Simulation summary

Calculations on the band of the symmetric C-H stretch of CH3 bonded to In (2 modes per cell) at the reacting site after the step O-H* + InMe3 → O-InMe2* + CH4 on hydroxylated monoclinic HfO2(-111), with 2.3 terminal OH and 2.3 bridging OH per nm² (1.3 nm² cell) with rev-vdW-DF2 (remark: not checked against measurements; the product may have lower forms) yield an IR intensity per cell with the field normal to the surface of 5.4 km/mol.
With DFT (r2SCAN), we obtain for vacant O site near the boundary between non-crystalline SiO2 and non-crystalline InGaZnO4 (5.6 Å into the a-SiO2 from interface 2) (remark: one site in one model; the same calculation in HSE06 missed its lab check) a +2/0 trap level above the valence band edge of amorphous InGaZnO4 of 1.36 eV.
Calculations on gaseous Si(nPr)(OMe)3 (name: trimethoxy(propyl)silane) with binary-encounter-Bethe (BEB) theory on Hartree-Fock orbitals with an ωB97M-V threshold (remark: this method missed its lab check) yield a maximum total electron-impact ionization cross section of 22.9 Å².
With r2SCAN+rVV10//rev-vdW-DF2, we obtain for CH3C(CH2)CH3 on aluminum-terminated D0₂₃-structured ZrAl3(110) (remark: the same calculation in rev-vdW-DF2 missed its lab check) a surface binding energy of the adsorbate, Eb (negative if bound) of -0.87 eV and a formation energy (reference species: CH4(g), H2(g)) of 2.83 eV.
With r2SCAN on HSE06 geometries, we obtain for an Au-on-Ga substitution (AuGa) in gallium phosphide (charge +1, spin 3/2, about Td symmetry, nucleus: P with 4 Ga at 2.36 to 2.37 Å, 5.95 Å from the atom with the most spin, mean of 12 alike) (remark: the ground state is unsure) a spin-up minus spin-down electron count in the atom's Voronoi cell of 0.041 electrons.
With HISS, we obtain for the B-H pair (B_C–H_i) in 4H-silicon carbide (P63mc) (at the k site of C, total magnetic moment 1 μ_B for q = -1 and 0 μ_B for q = -2) (remark: one charge is never the lowest (negative U); the pair isn't bound at some charges; such values missed their lab check) a Franck-Condon photoionization energy for electron release from charge -2 of 2.20 eV and a photon energy of vertical emission on hole capture at charge -2, if radiative of 1.48 eV.
With harmonic transition-state theory on RPBE//rev-vdW-DF2, we obtain for the reaction Cu(dmap)2* → Cu(dmap)* + dmap* on Al-terminated θ-CuAl2(001) precovered with 21.9 Cu per nm² (1.83 nm² cell, dmap: 1-dimethylamino-2-propoxide) (remark: the layer has a lower arrangement that the search missed; the saddle has no imaginary mode on a rigid slab; the layer rearranges into a lower form than its reference; the layer is metastable; may be too fast, as any rise to the separated fragments isn't counted) a log10 of the reactive sticking probability at 300 °C of 0.0.
With ωB97M-V/C-PCM//B3LYP-D4, we obtain for the aqueous SiF3-OSi(OH)3 + HF reaction (Si–O cleavage, SiO2 cluster model) (1 additional explicit water molecule(s), etchant 1 mol/L, associative pathway) (remark: this method missed its lab check; no saddle was found, so a constrained structure stands in for it) a ΔG(TS3, Si–O cleavage) vs. separated reactants at 25 °C of 42.4 kJ/mol.
Calculations on O2* dissociation to 2 O* on Rh(211) + 1.7 hfac/nm² (1.78 nm² cell, hfac: hexafluoroacetylacetonate) with harmonic transition-state theory on optB88-vdW//rev-vdW-DF2 (remark: the same calculation in rev-vdW-DF2 missed its lab check on clean surfaces' barriers; the layer has a lower arrangement that the search missed; the search may have missed a lower arrangement of the layer) yield a log10 k_fwd (s⁻¹) at 200 °C of 11.0, a log10 k_fwd (s⁻¹) at 300 °C of 11.4, a log10 k_fwd (s⁻¹) at 400 °C of 11.7 and a log10 kb (s⁻¹ per site, unit coverages) at 300 °C of -11.3.
Calculations on a single H atom inserted into amorphous Ti42C17N41 (mean of the model structures) with DFT (r2SCAN) (remark: not checked against measurements; a learned potential made the glass) yield a ZPE contribution to the solution energy at the most stable site, referenced to H2 molecules in the gas phase of 0.16 eV, a zero-point shift in the permeation activation energy relative to H2(g) of 0.06 eV and a ΔE_ZPE for the activation energy of diffusion of -0.11 eV.
Calculations on a Ga atom (neighbours O at 1.82, 1.84 and 1.88 Å; H at 1.58 Å; nearest metal Zn at 2.90 Å; 1.58 Å from the defect) at an O vacancy with one H 4.1 Å away (charge -1; as H on metal; the missing O was bonded to 2 Ga and 1 Zn; the metals nearest to the vacant site are Zn at 1.3 Å, Ga at 1.4 Å, Ga at 2.5 Å, Ga at 3.3 Å and Ga at 3.7 Å) in amorphous gallium zinc oxide with an atomic Ga:Zn ratio of 2:1 with LAK on r2SCAN geometries (remark: such values missed their lab check; a learned potential made the glass; metals trap two of the electrons; includes a lasting rearrangement of the glass) yield a nuclear quadrupole coupling constant C_Q of ⁷¹Ga of 10.7 MHz and an asymmetry parameter of the nuclear quadrupole interaction of 0.72.
With DFT (r2SCAN), we obtain for an O atom (bonded to 1 Ga and 3 Zn; 3.02 Å from the defect) at interstitial H (charge +1; as a hydroxyl; nearest metals Ga at 2.4 Å, Ga at 2.5 Å, Zn at 2.6 Å, Zn at 2.7 Å and Ga at 2.9 Å) in non-crystalline In–Ga–Zn oxide with [In]:[Ga]:[Zn] = 1:3:6 (remark: not checked against measurements; a learned potential made the glass; without the cell's charged background, about 0.2 eV higher per unit of positive charge; with the core hole its sign may differ) an initial-state oxygen 1s core-electron binding energy minus its mean value in the film without defects of 0.03 eV and an O 1s binding energy shift without final-state effects, relative to the same atom in the absence of the defect of 0.09 eV.
Calculations on a C atom (in C13H17HfO; bonded to 3 H and O) of reacted Hf(MeCp)2Me(OMe) (split into C13H17HfO (on Mo and O) and CH3 (on Mo)) on Mo(110)-(2×1)-O (θ = 1/2, 3-fold hollow sites) (coverage = 0.55/nm2) with r2SCAN+rVV10 (remark: other products may be lower) yield a shortest C–H bond length of 1.09 Å, a max. C-H bond distance of 1.10 Å, a bond length d(C-O) of 1.42 Å and a perpendicular height above the outermost heavy atom of the adsorbate-free substrate of 2.0 Å.
Calculations on the etch step *SnF + HF(g) → *SnF-F + H (on 1 O) (HF splitting its H-F bond; once the site has reacted with 1 HF) on bare rutile SnO2(110) slab (in-plane cell area of 1.29 nm²) with r2SCAN+rVV10 (remark: sensitive to the slab's thickness) yield a highest occupied level of the slab relative to the vacuum level before reaction of -7.88 eV, an energy of the lowest unoccupied state of the initial slab, referenced to vacuum of -6.44 eV and an out-of-plane dipole change per cell at the transition state (relative to the surface before reaction, positive outwards) of -0.08 e Å.
With HSE06-D3(BJ)//r2SCAN+rVV10, we obtain for the reaction O-H* + ZnEt2 → O-ZnEt* + C2H6 (first ligand exchange) on β-Si3N4 (0001) surface with OH and NH densities of 6.0 and 6.0 nm⁻², respectively (surface supercell of 1.50 nm²) (remark: not checked against measurements) a precursor-state adsorption energy before reaction (negative = bound) of -0.62 eV, an energy change on going from the separated reactants to the separated products of -1.33 eV, a ΔE_rxn from the separated reactants to the separated products, at the most favourable site found of -1.40 eV, a ΔE_rxn from the separated reactants to the adsorbed products, prior to desorption of -1.62 eV and a desorption energy of the gaseous product of 0.29 eV.
With r2SCAN+rVV10, we obtain for a HfO2(001) thin-film capacitor (polar Pca21 phase, VO2-terminated SrVO3(001) electrodes, short-circuited) (film of 8 cation planes, cubic perovskite SrVO3 strained to match the film, sharp interfaces with a single domain, polarization referenced to cubic fluorite) (remark: the same calculation in HSE06 missed its lab check; the electrode is strained by up to 7.2%; an electrode reconstructed; sensitive to spin) a φBn at the interface where P points from the electrode into the film of 2.39 eV, a Φn (P pointing toward the interface) of 3.25 eV, a hole barrier height for polarization directed away from the interface of 2.61 eV and a Φp (P pointing toward the interface) of 1.75 eV.